First-principles data

crystal & space group & system & theory & calculated minimum direct band gap [eV] \\
\hline
Cd3HgS2Te2 & P3m1 & at 6 GPa & r2SCAN0 & 1.498 \\
SrCaNBr & R3m & - & DFT-HSE06 & 3.231 \\